DFT results

With DFT-PBE, we obtain for Nb₅Hf₃C₂N₆ in Amm2 a cell volume per atom of 11.3 Å³/atom.
Calculations on Te_Sb in SrLiSb in Pnma (1-in-8 replacement) with SCAN (remark: doubtful: it includes the strain energy of another functional's geometry) yield a substitution energy of -0.09 eV.
With revPBE, we obtain for neutral Cuᵢ in Ga₄P₃N in P4̄3m (32 atoms/cell) a N(E) within ~0.4 eV of EF of 0.077 states/eV per atom.
Calculations on a (0001) film of Mg3Sn (about 13 Å thick, with Zn for the outermost Mg) with DFT-PBEsol yield a N(E) within ~0.2 eV of EF of 0.362 states/eV per atom.
Calculations on a (112̄0)-oriented surface of AlGaP₂ in R3m (film thickness 7.7 Å) with DFT-PBE yield an ionization energy of 5.70 eV.
Calculations on a (112̄0)-oriented surface of Mo₃NbTa in R3m (film thickness 6.8 Å) with DFT-PBE yield an average distance from each atom to its closest neighbor of 2.692 Å, a distance between the top and bottom atomic planes of the slab of 4.538 Å and a shortest interatomic distance d_min of 2.646 Å.
Experiment gives GaP (F-43m) a band gap of 2.3 eV (p-type). Calculations on a (110)-oriented surface of zinc-blende GaP in F4̄3m (film thickness 3.9 Å) with HSE06@PBE yield a theoretical bandgap energy of 2.62 eV.
Calculations on a (112̄0)-oriented surface of HgCdTe₂ in P3m1 (film thickness 4.6 Å) with DFT-PBEsol yield a surface energy σ of 0.17 J/m2.
With DFT-PBEsol, we obtain for a (110)-oriented surface of CsCl-type CdAg (film thickness 9.4 Å) a workfunction of 4.45 eV.
With PBE+D4, we obtain for a two-dimensional crystal of Bi₃SbTe₆ in Cm (number of layers: 1) (remark: doubtful) an EA of 4.35 eV.
Calculations on neutral V_Ga (site 2 of 4) in AlGa₂N₂P in P3m1 (36-atom host supercell, chemical potentials taken from the elemental phases) with SevenNet-0 (machine-learned potential) yield a defect formation enthalpy ΔHf of 1.89 eV.
Calculations on Sb_Se (site 2 of 4) in NbSeTe in P3m1 (doped with 25% antimony) with rev-vdW-DF2 yield a N(E) within ~0.4 eV of EF of 0.829 states/eV per atom.